* collapsed tetragonal CaFe2As2 (space group #139), (100)-oriented surface, 5.9 Å film: optB88-vdW (remark: doubtful) electronic density of states near the Fermi level (within about 0.2 eV) 1.090 states/eV per atom
* MnP-type NiGe, (010)-oriented surface, 5.2 Å film: DFT-PBEsol electronic density of states near the Fermi level (within about 0.2 eV) 0.494 states/eV per atom
* CaCd3 (space group #221), (111)-oriented surface, 7.9 Å film: revPBE electronic density of states near the Fermi level (within about 0.2 eV) 0.611 states/eV per atom
* Au2Ag (space group P-3m1): DFT-PBEsol electronic density of states near the Fermi level (within about 0.2 eV) 0.270 states/eV per atom, avg. Fermi velocity vF 12.87 10⁵ m/s